Simulation summary

Within r2SCAN with the gap of HSE06, with independent particles, orthorhombic TlNbB2O6 in Pna21, #33 is found to have a highest principal long-wave refractive index of 1.95 and an energy of the single oscillator that stands for its dispersion of 8.3 eV.
Within r2SCAN, cubic Hf2Co6B in Fm-3m, #225 is found to have a bulk modulus of 222 GPa.
Within r2SCAN, Cd3PCl3 in Pm is found to have a density of 3.74 g/cm³, an energy above competing phases of 47 meV/atom and a cohesive energy of 2.41 eV/atom. Measurements on Cd3PCl3 (trigonal, P-3) find a density of 4.4 g/cm³ (powder, measured density).
Cu2CdGeSe3S in Cm was studied in r2SCAN, where its magnetic moment equals 0.0 μB/atom.
The (100) surface of UNi4Pt in F-43m was studied in r2SCAN, where its surface energy equals 2.3 J/m2.
BaDyCuTe3 in Cmcm was studied in HSE06 (remark: 4f levels left out), where its theoretical least direct gap equals 1.44 eV.
Within r2SCAN, the (101) surface of In2TiO5 in Pnma is found to have an ionization potential of 6.6 eV.
tetragonal Ag2MgSiSe4 in I-42m, #121 was studied in strained cells' levels (r2SCAN, without spin-orbit coupling), where its electrons' deformation potential equals 4.4 eV.